## CaScLi2Ga2 (P-3m1)
LDA results
density of states within about 0.2 eV of the Fermi level: 0.631 states/eV per atom